Simulation summary

SiH2F2(ads) on W(110); rev-vdW-DF2; shortest Si–W bond length between adsorbate and surface: 2.56 Å; shortest H–W bond length between adsorbate and surface: 1.82 Å; d(F–Si) in the adsorbate: 1.62 Å; d(Si–H) in the adsorbate: 1.74 Å